DFT results

[B2GP-PLYP-D3(BJ)//ωB97X-D3(BJ)] gas-phase dissociative electron attachment e⁻ + Ge(OMe)3 → Ge(OMe)2 + OCH3⁻ (remark: not checked against measurements): thermochemical threshold energy at 0 K = 0.02 eV
[HSE06 (relaxed in HSE06)] an O vacancy in amorphous In-Ga oxide (In:Ga = 1:1), 180-atom sample no. 7 (remark: a learned potential made the glass; not checked against measurements; corrected for the glass's own relaxation): long-range migration barrier from the deepest site (charge +2) = 1.33 eV
[ωB97M-V//ωB97X-D3(BJ)] the gas-phase dissociative electron attachment e⁻ + IrCl(PF3)2 → Ir(PF3)2 + Cl⁻ (remark: not checked against measurements): thermochemical threshold energy at 0 K = 0.84 eV
[r2SCAN meta-GGA] interstitial H in amorphous Ga-Zn oxide (Ga:Zn = 5:1), mean over sites (remark: a learned potential made the glass; not checked against measurements; the RPA puts such levels lower in energy): transition level below conduction band (+1/-1, counting only the hydride at -1) = -0.48 eV
[PBE0-D3(BJ)//ωB97X-D3(BJ)] formation of SiH2ClSiHCl2 from SiHCl3 and SiH2 via gas-phase insertion: reaction enthalpy at 298 K = -236.8 kJ/mol
[ωB97M-V//ωB97X-D3(BJ)] gaseous NHiPr, name: isopropylaminyl radical (remark: spin-contaminated): change in the cation's energy on relaxing from the neutral's geometry (the cation is rearranged) = -5.25 eV
[HSE06-D3//r²SCAN+rVV10] P(NMe2)3 adsorbed on hydroxylated α-Al2O3(0001), with 15.3 bridging OH per nm², coverage 0.73 per nm², intact (remark: not checked against measurements): adsorption energy (negative if bound) = -1.03 eV
[r²SCAN + Landauer transport] (305) symmetric tilt boundary with tilt axis [010] in C11b MoSi2 (remark: this method missed its lab check on pure metals' clean boundaries; a lower structure may exist; sensitive to the cell, as the crystal has few channels; may not be converged): specific resistance = 12.3 fΩ m², mean electron reflection probability = 62.3 %, Landauer conductance per area = 0.05048 ×10¹⁵ S/m²
[PBEsol + non-self-consistent spin-orbit coupling on rescaled r²SCAN geometries] MoP (P-6m2), free-standing 1.12 nm thick (10-10) film, 8 atomic layers, unlike faces with the top one P-terminated, 300 K, current along [0001] (remark: not checked against measurements): ballistic conductance per width = 8.57 G₀/nm, ballistic conductance per cross-sectional area = 0.597 ×10¹⁵ S/m², ratio to the bulk's ballistic conductance per area = 0.788, ratio to the bulk's conductivity (at the same constant relaxation time) = 0.438
[ωB97M-V/SMD//B3LYP-D4] solution-phase reaction H2O2 + GeH(OH)(SiH3)2 → H2O + Ge(OH)2(SiH3)2 (solvent: water), undissociated molecules at 1 mol/L in pure water, no explicit solvent (remark: checked against only a few measurements): Gibbs energy of reaction at 25 °C = -372.8 kJ/mol, electronic energy of reaction = -389.4 kJ/mol
[PBE0-D3(BJ)/SMD//B3LYP-D4] aqueous Ge-Sn scission with F⁻ as the etching species (GeH3-SnH3 cluster for GeSn), 3 further explicit waters, etchant at 1 mol/L, direct path with no adduct (remark: this method missed its lab check; the change with temperature is unreliable): log10 of the Eyring rate per bond in s⁻¹ (80 °C, 1 mol/L of etchant) = -10.0
[HSE06 ΔSCF on r²SCAN+rVV10 geometries] pristine (010) facet of β-phase Ga2O3, surface Ga atom (bonded to 3 O, and to N of the adsorbate; 0.1 Å above the adsorbate-free surface's top heavy atom) beside the adsorbed product of the step SiMe3(NMe2) → SiMe3* + NMe2*, coverage 0.73 per nm² (remark: its lab check passed, but had no case like this; the surface is metastable, as it has a lower form; its calibration, in a metal, may not carry over; the product may have lower forms): core-level Ga 2p3/2 binding energy (from the vacuum level of the adsorbate-free surface, calibrated to one measured line) = 1123.80 eV
[DFT-LDA] Sc-substituted m-phase HfO2 (P21/c) with a Sc cation fraction of 12.5% and a compensating O-vacancy fraction of 3.12%, stress-free, one quasi-random Hf28Sc4O62 cell (remark: not checked against measurements): energy relative to the polar Pca21 phase = -45.4 meV per formula unit
[rev-vdW-DF2] (101)-oriented alpha-cristobalite SiO2 with 4.9 Q3 Si-OH surface sites per nm², band of the O-Si stretch of SiH3 bonded to O (mixed with the Si-O stretch of O bonded to Hf and Si; symmetric Hf-O stretch of O bonded to Hf and Si; one mode per cell) at the reacting site after the step Hf-O-H* + SiH3(NiPr2) → Hf-O-SiH3* + HNiPr2 (earlier: HfCl4 binds at O-H and loses Cl as HCl, then H2O replaces the grafted group's Cl with OH, releasing HCl (three times)), 1.6 nm² cell (remark: the product may have lower forms): mean length of the stretching bonds = 1.649 Å
[scalar-relativistic r²SCAN] free pair of neutral magnesium and phosphorus atoms, lowest electronic state found, positive if the P end is positive: dipole moment (0.125 Å apart) = 1.55 D, dipole moment (0.15 Å apart) = 1.27 D, dipole moment (0.2 Å apart) = 2.29 D, dipole moment (0.25 Å apart) = 2.37 D, dipole moment (0.3 Å apart) = 2.09 D, dipole moment (0.35 Å apart) = 0.37 D
[r2SCAN meta-GGA] monoclinic (P21/c) HfO2 with Al on 3.12% of the cation sites and F on 1.56% of the anion sites, stress-free, one quasi-random Hf31AlO63F cell (remark: not checked against measurements): energy relative to the polar Pca21 phase = -60.7 meV per formula unit
[r²SCAN+rVV10] (01-12) facet of InF3, top In atom (originally bonded to 6 F) carrying 2 Me2amd (the surface has 2 F fewer; Me2amd = N,N'-dimethylacetamidinate), 1.17 nm² cell (remark: a state may be metastable): Bader charge of the In atom = 2.05 e, total Bader charge of the ligands = -0.83 e, outward displacement of the In atom = 0.31 Å, length of the In atom's shortest bond to the surface = 2.11 Å, number of the In atom's remaining bonds to the surface = 4
[optB88-vdW//rev-vdW-DF2] reaction AlI* + H* → Al* + HI* on Al/Sc-terminated Al3Sc(111) (remark: the same calculation in rev-vdW-DF2 missed its lab check; only an estimate, as no saddle converged): activation barrier from the separately adsorbed reactants = 2.23 eV
[transition-state theory on r²SCAN+rVV10] amorphous Si3N4 with 4.3 NH2 and 4.3 NH per nm², reaction N-H* + Ru(EtCp)2 → N-Ru(EtCp)* + EtCpH (Ru(EtCp)2 = bis(ethylcyclopentadienyl)ruthenium) at a full inhibitor layer of acetic acid (bound by AcOH + NH2* → C2H3O2* + NH3; 4.3 per nm²), 1.16 nm² cell, gas at 10 Pa (remark: not checked against measurements; its edge-sharing tetrahedra may be unusually reactive; one patch of a glass that a learned potential made; the slab has a lower form; with estimated vibrations): Arrhenius activation energy of desorption of the gaseous product (250 °C) = 0.66 eV, log10 of the prefactor of desorption of the gaseous product in s⁻¹ (250 °C) = 18.4, log10 of the rate constant of desorption of the gaseous product in s⁻¹ (250 °C) = 12.0
[r²SCAN+rVV10] initially clean w-ZnO(10-10) with 11.9 × 10¹⁴ adsorbed H atoms/cm², 1.34 nm² cell (remark: from a provisional projection): mean H-Zn ICOHP (added H bonded to 1 Zn) = -3.07 eV, mean H-Zn bond order ICOBI (added H bonded to 1 Zn) = 0.56
[HISS] holes self-trapped as a peroxide in the +2 charge state in amorphous indium zinc oxide (In:Zn atomic ratio 1:3), on atoms within a few Å of an O site at the top of the valence band, originally bonded to Zn at 1.93 Å, Zn at 2.03 Å, In at 2.09 Å (remark: a learned potential made the glass; not checked against measurements, and a related check on crystals missed; one site in one model): transition level below conduction band (+2/0) = 1.18 eV, transition level above valence band (+2/0) = 1.63 eV
[r²SCAN-D4/SMD//B3LYP-D4] breaking of the germanium-germanium bond in GeF3-GeH3 (a molecular model of germanium) by liquid water, 3 further explicit waters, in pure water, associative path (remark: this method missed its lab check; no saddle was found, so a constrained structure stands in for it): Gibbs energy of the first transition state relative to the separated reactants (Ge-O forms, 25 °C) = 25.0 kJ/mol
[rev-vdW-DF2] Mn substituting for Mo in free-standing monolayer 2H-MoTe2: most stable charge with Fermi level in mid gap = 0.00 e
[DFT-LDA] w-ZnO:Mg with Mg at 25% of cation sites, stress-free, one quasi-random Zn36Mg12O48 cell (remark: not checked against measurements): static permittivity perpendicular to c (at fixed strain) = 7.92, static permittivity along c (at fixed strain) = 8.81